CH substituting for S in freestanding monolayer 2H-WS2 by rev-vdW-DF2 (remark: a carrier spreads over the cell; such values missed their lab check) => (0/-) CTL above the VBM 0.49 eV, (0/-) CTL below the CBM 1.38 eV, charge-state transition energy E(0/-1) on the absolute vacuum scale -5.44 eV
4H-SiC (space group P6_3mc, #186), cobalt substituting for silicon (Co_Si), most stable geometry for each charge state by DD-r2SCAN (remark: the spin is unsure; not checked against measurements) => (0/-) CTL above the VBM 1.41 eV, rate of change with pressure of ET − EV for the (0/-1) level 14 meV/GPa, ∂(E_CBM − ε(0/-1))/∂P -11 meV/GPa
B-Nb2O5, indium substituting for niobium (In_Nb) by DD-RSH-CAM => (0/-) CTL above the VBM 1.24 eV, (0/-) CTL below the CBM 3.72 eV, (-/2-) CTL above the VBM 2.12 eV, (-/2-) CTL below the CBM 2.85 eV
O_S in free-standing puckered monolayer GeS by dielectric-dependent range-separated hybrid r2SCAN (remark: the defect holds the carrier little better than the perfect sheet does; the same atoms are lower as another defect; such values missed their lab check) => (2+/0) CTL above the VBM -0.35 eV, (2+/0) CTL below the CBM 3.81 eV, charge-state transition energy E(+2/0) on the absolute vacuum scale -6.49 eV
MgO, chlorine interstitial defect (Cl_i) by DD-RSH-CAM (remark: a lower state may be missing; the guest may have taken a host atom's site; the host's gap may be too wide; this method missed its lab check) => (+/-) CTL above the VBM 5.94 eV, (+/-) CTL below the CBM 2.59 eV
WO3 (space group P2_1/c, #14), tantalum substituting for tungsten (Ta_W) by HSE06 (remark: spin-orbit coupling matters here, and is left out; less sure for a partly filled d or f shell; a charge may not be stable; the carriers may be the host's own; the host's gap is unsure) => (3+/2+) CTL above the VBM 0.27 eV, (3+/2+) CTL below the CBM 2.84 eV
monoclinic HfO2, ruthenium substituting for hafnium (Ru_Hf), spin magnetic moments of 2 and 1 μB in charge states 0 and -1, respectively by DD-r2SCAN => (0/-) CTL above the VBM 3.17 eV, (0/-) CTL below the CBM 3.41 eV
Ge, substitutional ruthenium (Ru_Ge) by r2SCAN with HSE06 band edges (remark: an unsure finite-size correction; spin-orbit coupling matters here, and is left out; less sure for a partly filled d or f shell; this method missed its lab check) => (0/-) CTL above the VBM 0.58 eV, (0/-) CTL below the CBM 0.18 eV
ordered Hf0.5Zr0.5O2 (space group Pc, #7), defect pair of a native oxygen interstitial and tungsten substituting for hafnium (O_i–W_Hf), ordered alloy, ground-state structure in each charge state by r²SCAN (remark: not checked against measurements) => (2+/0) CTL above the VBM 1.03 eV, rate of change with pressure of ET − EV for the (+2/0) level 9 meV/GPa, ∂(E_CBM − ε(+2/0))/∂P 4 meV/GPa
Ge_Sn point defect in suspended monolayer SnO by dielectric-dependent range-separated hybrid r2SCAN (remark: one charge is never the lowest in HSE06 (negative U); such values missed their lab check) => (+/0) CTL above the VBM 1.26 eV, (+/0) CTL below the CBM 4.36 eV, charge-state transition energy E(+1/0) on the absolute vacuum scale -5.80 eV
ordered In0.125Al0.875N (space group Cm, #8), sodium substituting for indium (Na_In), alloy with an ordered atomic arrangement by HSE06 (remark: a charge may not be stable; the host's gap may be too narrow) => (-/2-) CTL above the VBM 1.93 eV, (-/2-) CTL below the CBM 2.62 eV
As_Se point defect in suspended monolayer InSe by r2SCAN+rVV10 (remark: such values missed their lab check) => (+/0) CTL above the VBM -0.10 eV, (+/0) CTL below the CBM 2.17 eV, charge-state transition energy E(+1/0) on the absolute vacuum scale -6.37 eV, (0/-) CTL above the VBM 0.92 eV, (0/-) CTL below the CBM 1.15 eV, charge-state transition energy E(0/-1) on the absolute vacuum scale -5.35 eV